Computed values

tetragonal GeSi₆C₇ (I-4m2, no. 119); PET-OMat-S (machine-learned potential); c44 220.7 GPa; Poisson's ratio from the Hill-averaged bulk and shear moduli 0.162; Vickers hardness (empirical model) 26.55 GPa; longitudinal wave speed cL in a polycrystal 11.00 km s⁻¹; speed of sound (shear waves, polycrystal) 6.986 km s⁻¹; ΘD (elastic) 1038 K
KMnP2S7 (C2); DFT (PBE); magnetic moment per atom 0.36 Bohr magnetons per atom
cubic WN₂ (Fd-3m, no. 227), under uniaxial strain of +1.5% in the [001] direction; DFT (PBE); lowest q = 0 optical phonon frequency ν_opt (minus sign if imaginary) 78.56 cm-1
orthorhombic W₂Mo (Fmmm, no. 69), under uniaxial strain of +1.5% in the [100] direction; DFT (PBE); unit-cell edge length a 3.224 Å; lattice parameter b 4.487 Å; c lattice constant 13.40 Å; crystal density 15.88 g/cm³; mean NN distance 2.752 Å; shortest W nearest-neighbour distance 2.752 Å
V2Mo2O11 (R-3m), -1% uniaxial strain along [0001]; PBE+D3(BJ); E_strained − E_unstrained 0.186 meV/atom; applied uniaxial stress (σ > 0 for tension) -0.411 GPa
Sr2TiSnO6 (P4/mmm); DFT (PBEsol) (remark: doubtful); hole conductivity effective mass (directional harmonic mean) 1.068 m₀
tetragonal Li₂FeCuO₄ (I-4m2, no. 119), under uniaxial strain of -1% in the [001] direction; PET-OMat-S (machine-learned potential); volume 8.9 Å3/atom
monoclinic Na₂VAlO₄ (C2/m, no. 12), ferromagnetic; revPBE; magnetic moment per atom 0.25 Bohr magnetons per atom